| Formula | Symmetry | Case | Method | Remark | Result |
|---|---|---|---|---|---|
| lone Cu adatom on the In-alloyed Mo(110) surface, with In in 25% of top-layer sites | - | - | PBEsol | not checked against measurements; the added element's arrangement is assumed | minimum activation energy for surface diffusion by hopping 0.745 eV |
| CH2CH2CH2CHCHCH ring adsorbed on Ru(10-15) | - | - | r2SCAN+rVV10//rev-vdW-DF2 | the same calculation in rev-vdW-DF2 missed its lab check | formation energy referenced to gas-phase CH4 and H2 3.76 eV |
| amorphous In-Ga-Zn-O (In:Ga:Zn = 4:1:1) | - | O atom (neighbours In at 2.10 Å (which has 4 O), In at 2.12 Å (4 O), In at 2.27 Å (6 O), In at 2.36 Å (6 O); 2.73 Å from the defect) at an O vacancy (charge +1; the missing O was bonded to 4 In; nearest metals In at 1.8 Å, In at 2.1 Å, In at 2.2 Å, In at 2.6 Å and In at 3.6 Å) | LAK on r2SCAN geometries | not checked against measurements; a learned potential made the glass; this form is never the stable one in HSE06 | A_iso(¹⁷O) -60.0 MHz; smallest-magnitude principal value of the ¹⁷O hyperfine tensor -48.1 MHz; ¹⁷O HFC tensor principal value of intermediate magnitude -48.5 MHz; ¹⁷O HFC tensor principal value of greatest magnitude -83.5 MHz |
| amorphous Al2O3 surface bearing 7.2 OH groups per nm² | - | reaction OH* + OctSH → C8H17S* + H2O (OctSH = 1-octanethiol), 2.22 nm² cell, gas at 10 Pa | transition-state theory on r2SCAN+rVV10 | this method missed its lab check on sticking probabilities; a lower path may exist; one patch of a glass that a learned potential made; the slab has a lower form | Arrhenius activation energy of the reaction from the adsorbed state at 250 °C 1.03 eV; log10 of the forward prefactor in s⁻¹ at 250 °C, with the adsorbed state as the initial state 12.1; log10(k/s⁻¹) from the adsorbed state at 250 °C 2.1; log10 of the back-reaction rate constant in s⁻¹ at 250 °C 11.8; log10 of the reactive sticking coefficient at 250 °C -5.8 |
| amorphous ternary oxide containing indium and zinc in a mole ratio of 1 to 1 | - | O atom (bonded to 2 In and 1 Zn; 2.53 Å from the defect) at an O vacancy holding two H (charge 0; as two H on metals; the missing O was bonded to 3 In and 1 Zn; nearest metals Zn at 1.9 Å, In at 2.1 Å, In at 2.2 Å, In at 2.7 Å and Zn at 3.2 Å) | HSE06 on r2SCAN geometries | such values missed their lab check; a learned potential made the glass; the sign means little, as η is near 1 | NQCC C_Q for ¹⁷O 3.54 MHz |
| EtOH adsorbed on hydroxylated rutile SnO2(110), with 4.7 terminal OH and 4.7 bridging OH per nm² | - | coverage 0.78 per nm², intact | RPBE-D3//r2SCAN+rVV10 | not checked against measurements; depends on the slab's thickness | adsorption energy, defined as E(adsorbate/surface) − E(surface) − E(free adsorbate) -0.63 eV |
| freestanding (100)-oriented HfO2 thin film 6 cation layers thick, cut from the ferroelectric orthorhombic Pca2_1 phase | - | polar axis c, at +3% biaxial strain, bare | PBEsol on r2SCAN+rVV10 geometries | not checked against measurements; it may have no barrier to the lower form; only metastable | surface energy γ (mean of both faces, relative to the equally strained crystal) 1.49 J m-2; energy difference ΔE relative to the undeformed monoclinic (P21/c) bulk crystal 556.5 meV per cation; abs. face-to-face vacuum-level offset 0.00 eV |
| cubic AlNi | Pm-3m | S bound to the Al vacancy, S next to 8 Ni and 6 Al, including the vacancy's formation, S taken from H2S with release of H2, removed Al referred to the pure element | PBEsol on rescaled r2SCAN geometries | not checked against measurements | solution energy without ZPE correction 2.38 eV; ZPE-corrected solution energy (ZPE from r2SCAN) 2.26 eV |
| the gas-phase dissociative electron attachment e⁻ + Se(OH)(OEt) → Se(OH)⁻ + OEt | - | - | r2SCAN-D4//ωB97X-D3(BJ) | not checked against measurements; a structure keeps a stray imaginary mode | thermochemical threshold at 0 K 0.58 eV |
| aqueous-phase scission of the silicon–oxygen bond in Si(OSiH3)F2-OSiH3 (a molecular model for SiO2) by HF | - | no further explicit waters, etchant at 1 mol/L, associative path | PBE0-D3(BJ)/SMD//B3LYP-D4 | this method missed its lab check; the change with temperature is unreliable | log10 of the Eyring rate constant per bond (s⁻¹) at 80 °C and 1 M etchant -4.4 |
| orthorhombic AlCu3 | Pmmn | native copper interstitial (Cu_i), with the a axis shorter than b | PBEsol + defect scattering theory | not checked against measurements; may not be converged with the cell's size; a host atom left its site as it relaxed; another form has nearly the same energy | direction-averaged residual resistivity per atomic percent in the dilute limit 6.07 μΩ cm per at.% |
| SiO2 glass | - | one CO molecule, at one cell's bottleneck, in a ring of 9 Si and 9 O atoms, centred 2.56 Å from the nearest atom of the undisturbed glass, closest contact C to O 2.74 Å | r2SCAN+rVV10 | not checked against measurements; a learned potential made the glass | permeation activation energy E_P (maximum along the most favorable pathway through the glass, measured from the free gas) -0.02 eV; diffusion barrier (highest point on the lowest-barrier path through the glass, relative to the lowest-energy site) 0.27 eV; zero-point vibrational energy correction to the permeation barrier height 0.03 eV |
| the gas-phase dissociative electron attachment e⁻ + GeMe2Cl → GeMeCl⁻ + CH3 | - | - | CCSD(T)//ωB97X-D3(BJ) | not checked against measurements | thermochemical threshold at 0 K 0.69 eV |
| fcc-Cu(111)/B20-PdAl(001) interface | - | listed from the bottom up, matched at 17:4 surface cells, strained by up to 1.7%, each crystal's close-packed rows turned from the last one's by 5° | PBEsol | the same calculation in r2SCAN missed its lab check; an idealized interface | work of adhesion between lower copper and upper PdAl 2.47 J m-2 |
| InGaZnO4 (R3m) with W on 11.1% of the In sites (1.4×10²¹ cm⁻³) | - | crystal with Ga and Zn in separate layers, periodic array of neutral dopants, at the undoped r2SCAN lattice, site symmetry m, no spin-orbit coupling | LAK on r2SCAN geometries | the same calculation in HSE06 missed its lab check; dopant states pin the Fermi level, so the carrier count is an estimate | Burstein–Moss shift ΔE_BM (undoped host, rigid bands, same electron concentration) 0.754 eV; rigid-band conductivity effective mass of the pure host at the same free-electron density 0.357 m₀; unscreened ħω_p (undoped host, rigid bands, same electron concentration) 1.36 eV |
| wurtzite GaN with Be on 25% of the cation sites and Sn on 25% of the cation sites | - | stress-free, one quasi-random Ga24Be12Sn12N48 cell, single domain | r2SCAN+rVV10 | not checked against measurements | piezoelectric tensor element e33 1.11 C m⁻²; piezoelectric tensor element e31 -0.46 C m⁻²; piezoelectric tensor element e15 -0.24 C m⁻²; e31,eff of a substrate-clamped thin film -0.79 C m⁻² |